Calculated properties

second transition state in the aqueous cleavage of the Ge-O bond of Ge(OGeH3)(OH)2-OGeH3 (a cluster model of GeO2) by H2O2 (keeping its O-O bond), 3 further explicit waters, etchant at 1 mol/L, associative path; at this point: Ge-O breaks | ωB97M-V/SMD//B3LYP-D4 | Wiberg index of the scissile Ge–O bond to the leaving group 0.16 | central Ge atomic charge (IAO) 1.73 e | IAO atomic charge on the departing O atom -0.83 e
fourth intermediate in the aqueous cleavage of the Ge-O bond of GeF3-OGe(OH)3 (a cluster model of GeO2) by HCl, 3 further explicit waters, etchant at 1 mol/L, its parts already together, associative path; at this point: adduct | ωB97M-V/SMD//B3LYP-D4 | Wiberg index of the scissile Ge–O bond to the leaving group 0.35 | central Ge atomic charge (IAO) 1.68 e | IAO atomic charge on the departing O atom -0.78 e | new-bond Ge–Cl Wiberg index 0.72
intermediate in the aqueous cleavage of the Ge-O bond of GeH(GeH3)2-OH (a cluster model of germanium) by H3PO4, 3 further explicit waters, etchant at 1 mol/L, associative path; at this point: adduct | ωB97M-V/SMD//B3LYP-D4 | Wiberg index of the scissile Ge–O bond to the leaving group 0.16 | central Ge atomic charge (IAO) 0.51 e | IAO atomic charge on the departing O atom -0.76 e
first transition state in the aqueous cleavage of the Ge-O bond of Ge(OH)3-OGe(OH)3 (a cluster model of GeO2) by acid hydrolysis with H3O⁺, 3 further explicit waters, etchant at 1 mol/L, associative path; at this point: Ge-O forms | ωB97M-V/SMD//B3LYP-D4 | Wiberg index of the scissile Ge–O bond to the leaving group 0.74 | central Ge atomic charge (IAO) 1.78 e | IAO atomic charge on the departing O atom -0.93 e | Wiberg bond index of the forming Ge–O bond 0.08
the intermediate in the aqueous cleavage of the Ge-O bond of GeH2(GeH3)-OH (a cluster model of germanium) by F⁻, 3 further explicit waters, etchant at 1 mol/L, associative path; at this point: adduct | ωB97M-V/SMD//B3LYP-D4 | Wiberg index of the scissile Ge–O bond to the leaving group 0.54 | central Ge atomic charge (IAO) 0.71 e | IAO atomic charge on the departing O atom -0.91 e | new-bond Ge–F Wiberg index 0.25
first transition state in GeO2 hydrolysis in liquid water, modeled as Ge-O bond breaking in the Ge(OH)F2-OGe(OH)3 cluster, 3 further explicit waters, in pure water, associative path; at this point: Ge-O forms | ωB97M-V/SMD//B3LYP-D4 | Wiberg index of the scissile Ge–O bond to the leaving group 0.81 | central Ge atomic charge (IAO) 1.90 e | IAO atomic charge on the departing O atom -0.93 e | Wiberg bond index of the forming Ge–O bond 0.05
intermediate in the aqueous cleavage of the Ge-O bond of Ge(OH)3-OSiH3 (a cluster model of SiGe's oxide) by F⁻, 3 further explicit waters, etchant at 1 mol/L, associative path; at this point: adduct | ωB97M-V/SMD//B3LYP-D4 | Wiberg index of the scissile Ge–O bond to the leaving group 0.57 | central Ge atomic charge (IAO) 1.76 e | IAO atomic charge on the departing O atom -0.99 e | new-bond Ge–F Wiberg index 0.46
the first transition state in the aqueous cleavage of the Ge-O bond of Ge(OH)3-OGe(OH)3 (a cluster model of GeO2) by HBr, 3 further explicit waters, etchant at 1 mol/L, its parts already together, associative path; at this point: Ge-Br forms | ωB97M-V/SMD//B3LYP-D4 | Wiberg index of the scissile Ge–O bond to the leaving group 0.66 | central Ge atomic charge (IAO) 1.70 e | IAO atomic charge on the departing O atom -0.91 e | Wiberg bond index of the forming Ge–Br bond 0.22
GeO2 model cluster GeF3-OGe(OH)3 at the second intermediate of its germanium–oxygen bond cleavage by HCl in aqueous medium, 3 further explicit waters, etchant at 1 mol/L, its parts already together, associative path; at this point: adduct | ωB97M-V/SMD//B3LYP-D4 | Wiberg index of the scissile Ge–O bond to the leaving group 0.53 | central Ge atomic charge (IAO) 1.68 e | IAO atomic charge on the departing O atom -0.89 e | new-bond Ge–Cl Wiberg index 0.72
the second transition state in the aqueous cleavage of the Ge-O bond of Ge(OH)3-OH by HCl, 3 further explicit waters, etchant at 1 mol/L, its parts already together, associative path; at this point: H transfer | ωB97M-V/SMD//B3LYP-D4 | Wiberg index of the scissile Ge–O bond to the leaving group 0.51 | central Ge atomic charge (IAO) 1.63 e | IAO atomic charge on the departing O atom -0.76 e
the first transition state in the aqueous cleavage of the Ge-O bond of Ge(OH)3-OSiH3 (a cluster model of SiGe's oxide) by OH⁻, 3 further explicit waters, etchant at 1 mol/L, associative path; at this point: Ge-O forms and H transfer | ωB97M-V/SMD//B3LYP-D4 | Wiberg index of the scissile Ge–O bond to the leaving group 0.64 | central Ge atomic charge (IAO) 1.72 e | IAO atomic charge on the departing O atom -1.01 e | Wiberg bond index of the forming Ge–O bond 0.22
Ge(OH)F2–OGe(OH)3 in aqueous solution, starting species, no attack yet on the dash-marked bond | ωB97M-V/SMD//B3LYP-D4 | Wiberg index of the scissile Ge–O bond to the leaving group 0.81 | central Ge atomic charge (IAO) 1.93 e | IAO atomic charge on the departing O atom -0.93 e | HOMO level -11.834 eV | LUMO energy (may be a diffuse state) 0.114 eV
intermediate in the aqueous cleavage of the Ge-O bond of GeH2(SiH3)-OH (a cluster model of SiGe) by OH⁻, 3 further explicit waters, etchant at 1 mol/L, associative path; at this point: adduct | ωB97M-V/SMD//B3LYP-D4 | Wiberg index of the scissile Ge–O bond to the leaving group 0.42 | central Ge atomic charge (IAO) 0.65 e | IAO atomic charge on the departing O atom -0.93 e
the fourth transition state in the aqueous cleavage of the Ge-O bond of GeF3-OGe(OH)3 (a cluster model of GeO2) by HF, 3 further explicit waters, etchant at 1 mol/L, associative path; at this point: H transfer | ωB97M-V/SMD//B3LYP-D4 | Wiberg index of the scissile Ge–O bond to the leaving group 0.36 | central Ge atomic charge (IAO) 1.87 e | IAO atomic charge on the departing O atom -0.77 e
first transition state in the aqueous cleavage of the Ge-O bond of Ge(OH)3-OSi(OH)3 (a cluster model of SiGe's oxide) by HCl, 3 further explicit waters, etchant at 1 mol/L, its parts already together, associative path; at this point: Ge-Cl forms | ωB97M-V/SMD//B3LYP-D4 | Wiberg index of the scissile Ge–O bond to the leaving group 0.70 | central Ge atomic charge (IAO) 1.70 e | IAO atomic charge on the departing O atom -0.98 e | Wiberg bond index of the forming Ge–Cl bond 0.30
the third transition state in the aqueous cleavage of the Ge-O bond of Ge(OH)3-OGe(OH)3 (a cluster model of GeO2) by HF with H3O⁺, 3 further explicit waters, etchant at 1 mol/L, its parts already together, associative path; at this point: Ge-O breaks | ωB97M-V/SMD//B3LYP-D4 | Wiberg index of the scissile Ge–O bond to the leaving group 0.10 | central Ge atomic charge (IAO) 1.84 e | IAO atomic charge on the departing O atom -0.84 e
fourth transition state in the aqueous cleavage of the Ge-O bond of GeCl3-OGeH3 (a cluster model of GeO2) by HF2⁻, 3 further explicit waters, etchant at 1 mol/L, associative path; at this point: Ge-O breaks | ωB97M-V/SMD//B3LYP-D4 | Wiberg index of the scissile Ge–O bond to the leaving group 0.05 | central Ge atomic charge (IAO) 1.33 e | IAO atomic charge on the departing O atom -0.82 e
Ge(OH)3-OGe(OH)3 cluster model of GeO2 at the second transition state of germanium–oxygen bond scission by HF2⁻ in aqueous medium, 3 further explicit waters, etchant at 1 mol/L, associative path; at this point: H transfer | ωB97M-V/SMD//B3LYP-D4 | Wiberg index of the scissile Ge–O bond to the leaving group 0.46 | central Ge atomic charge (IAO) 1.77 e | IAO atomic charge on the departing O atom -0.84 e
fourth intermediate in the aqueous cleavage of the Ge-O bond of GeF3-OGe(OH)3 (a cluster model of GeO2) by H2O2 (keeping its O-O bond), 3 further explicit waters, etchant at 1 mol/L, associative path; at this point: adduct | ωB97M-V/SMD//B3LYP-D4 | Wiberg index of the scissile Ge–O bond to the leaving group 0.41 | central Ge atomic charge (IAO) 1.83 e | IAO atomic charge on the departing O atom -0.78 e
the second intermediate in the aqueous cleavage of the Ge-O bond of Ge(OH)F2-OGe(OH)3 (a cluster model of GeO2) by HF, 3 further explicit waters, etchant at 1 mol/L, associative path; at this point: adduct | ωB97M-V/SMD//B3LYP-D4 | Wiberg index of the scissile Ge–O bond to the leaving group 0.58 | central Ge atomic charge (IAO) 1.81 e | IAO atomic charge on the departing O atom -0.93 e
the fourth transition state in the aqueous cleavage of the Ge-O bond of Ge(OH)3-OGe(OH)3 (a cluster model of GeO2) by acid hydrolysis with H3O⁺, 3 further explicit waters, etchant at 1 mol/L, associative path; at this point: Ge-O breaks | ωB97M-V/SMD//B3LYP-D4 | Wiberg index of the scissile Ge–O bond to the leaving group 0.19 | central Ge atomic charge (IAO) 1.77 e | IAO atomic charge on the departing O atom -0.82 e
first intermediate in the aqueous cleavage of the Ge-O bond of Ge(OH)3-OH by H3PO4, 3 further explicit waters, etchant at 1 mol/L, associative path; at this point: adduct | ωB97M-V/SMD//B3LYP-D4 | Wiberg index of the scissile Ge–O bond to the leaving group 0.66 | central Ge atomic charge (IAO) 1.76 e | IAO atomic charge on the departing O atom -0.85 e
aqueous GeH3-OH, before any attack on the bond shown by the dash | ωB97M-V/SMD//B3LYP-D4 | Wiberg index of the scissile Ge–O bond to the leaving group 0.74 | central Ge atomic charge (IAO) 0.84 e | IAO atomic charge on the departing O atom -0.90 e | HOMO level -10.679 eV | LUMO energy (may be a diffuse state) 1.198 eV
the second transition state in the aqueous cleavage of the Ge-O bond of GeCl3-OGeH3 (a cluster model of GeO2) by H3PO4, 3 further explicit waters, etchant at 1 mol/L, associative path; at this point: 2 H transfers | ωB97M-V/SMD//B3LYP-D4 | Wiberg index of the scissile Ge–O bond to the leaving group 0.65 | central Ge atomic charge (IAO) 1.28 e | IAO atomic charge on the departing O atom -0.80 e
transition state in the aqueous cleavage of the Ge-O bond of Ge(GeH3)3-OGeH3 (a cluster model of germanium's native oxide) by water, 3 further explicit waters, in pure water, direct path with no adduct; at this point: Ge-O forms, Ge-O breaks and 4 H transfers | ωB97M-V/SMD//B3LYP-D4 | Wiberg index of the scissile Ge–O bond to the leaving group 0.35 | central Ge atomic charge (IAO) 0.37 e | IAO atomic charge on the departing O atom -0.80 e | Wiberg bond index of the forming Ge–O bond 0.29
the third transition state in the aqueous cleavage of the Ge-O bond of GeCl(OH)2-OGeH3 (a cluster model of GeO2) by F⁻, 3 further explicit waters, etchant at 1 mol/L, associative path; at this point: 2 H transfers | ωB97M-V/SMD//B3LYP-D4 | Wiberg index of the scissile Ge–O bond to the leaving group 0.56 | central Ge atomic charge (IAO) 1.60 e | IAO atomic charge on the departing O atom -0.92 e
2nd TS of Ge-O scission in GeO2 wet etching (etchant H3PO4, water solvent, cluster model Ge(OH)F2-OGe(OH)3), 3 further explicit waters, etchant at 1 mol/L, associative path; at this point: Ge-O forms | ωB97M-V/SMD//B3LYP-D4 | Wiberg index of the scissile Ge–O bond to the leaving group 0.68 | central Ge atomic charge (IAO) 1.81 e | IAO atomic charge on the departing O atom -0.93 e | Wiberg bond index of the forming Ge–O bond 0.08
the second transition state in the aqueous cleavage of the Ge-O bond of GeF3-OSiH3 (a cluster model of SiGe's oxide) by HF2⁻, 3 further explicit waters, etchant at 1 mol/L, associative path; at this point: Ge-F forms and H transfer | ωB97M-V/SMD//B3LYP-D4 | Wiberg index of the scissile Ge–O bond to the leaving group 0.72 | central Ge atomic charge (IAO) 1.90 e | IAO atomic charge on the departing O atom -0.99 e | Wiberg bond index of the forming Ge–F bond 0.04
GeCl3-OGeH3 cluster model of GeO2 at the second transition state of germanium–oxygen bond scission by HF2⁻ in aqueous medium, 3 further explicit waters, etchant at 1 mol/L, associative path; at this point: Ge-O forms and H transfer | ωB97M-V/SMD//B3LYP-D4 | Wiberg index of the scissile Ge–O bond to the leaving group 0.72 | central Ge atomic charge (IAO) 1.31 e | IAO atomic charge on the departing O atom -0.90 e | Wiberg bond index of the forming Ge–O bond 0.06